1. MgPt4Cu3 [Pmma]: r2SCAN meta-GGA Drude plasma energy ħΩ_p 4.82 eV, Fermi velocity vF (rms) 5.53 ×10⁵ m/s, ρλ 12.9 ×10⁻¹⁶ Ω m², lowest Drude plasma frequency 4.54 eV, ωp,max 5.06 eV, ρλ product along the best axis 10.5 ×10⁻¹⁶ Ω m²
2. Ba2MgIn2 [C2/m]: r2SCAN meta-GGA PDOS(EF) of barium 5d orbitals per eV per atom of Ba 0.73, PDOS(EF) of indium 5s orbitals per eV per atom of In 0.023, PDOS(EF) of indium 5p orbitals per eV per atom of In 0.84
3. MgHgZn2Se4 [I-42m]: r2SCAN+rVV10 energy above the hull (EAH) 29 meV per atom, cohesion energy 2.91 eV/atom, density ρ 5.62 g/cc, formation energy E_f calculated with spin–orbit coupling (SOC) -0.819 eV/atom
4. Tl2CeTmSe4 [P2/m]: r2SCAN+rVV10 (remark: 4f levels left out) energy above the hull (EAH) 10 meV per atom, density ρ 7.32 g/cc, net magnetisation (Tm-4f moments not included) 1 μB per formula unit
5. BaRu4Ge4 [I4/m]: r2SCAN meta-GGA modulus of elasticity in shear 51.7 GPa, Young's modulus E 138 GPa, Poisson ratio 0.34, density ρ 8.35 g/cc, bulk modulus −V(∂P/∂V) 142 GPa, universal anisotropy index A^U 1.2
6. Sc5AgIn4 [P4/mmm]: r2SCAN meta-GGA absorptive part of the interband relative permittivity at 3 eV 12, absorptive part of the interband relative permittivity at 5 eV 11
7. SrZnSn3 [I4mm]: r2SCAN meta-GGA unscreened Drude plasma energy 6.14 eV, lowest of the three principal unscreened plasma energies 2.39 eV, position of the lowest plasmon resonance 12.08 eV, absorptance averaged over the solar spectrum in the opaque limit 36 %, fraction of daylight transmitted by a 10-nm-thick film 18 %, spectral width of the indefinite-permittivity range 0.62 eV
8. C6H12Br2N4NiO2 [P21/c]: r2SCAN+rVV10 conduction-band effective mass 17.00 m_0
9. FrK3Se2 [Pmc21]: r2SCAN+rVV10 K 3p orbital occupancy per atom 6.0, potassium 3p band centre (filled states only, valence band top at zero) -13.61 eV, Se 4p orbital occupancy per atom 5.4, selenium 4p band centre (filled states only, valence band top at zero) -0.46 eV
10. LaMoO4F [C2/m]: r2SCAN meta-GGA volume 18.6 Å^3/atom
11. Ca4N2Te [Cmcm]: r2SCAN meta-GGA energy above the hull (EAH) 103 meV per atom, cohesion energy 4.05 eV/atom, density ρ 3.52 g/cc, formation energy E_f calculated with spin–orbit coupling (SOC) -1.162 eV/atom
12. BaThV2O8 [P-3m1]: r2SCAN meta-GGA EFG Vzz (Ba) -15.0 ×10²¹ V/m², Ba quadrupolar asymmetry parameter ηQ 0.00, absolute value of the nuclear quadrupole coupling constant of barium 85.3 MHz, highest Ba NQR frequency 42.7 MHz, EFG Vzz (Th) -62.9 ×10²¹ V/m², Th quadrupolar asymmetry parameter ηQ 0.00